Simulation summary

* cubic Ba2BiScO6 (space group Fm-3m): r2SCANh calculated least direct gap 3.42 eV, density 7.11 g/cm³, energy above competing phases -103 meV/atom
* tetragonal Cs2Ag2ZrTe4 (space group P42/mcm): HSE06 calculated least direct gap 2.37 eV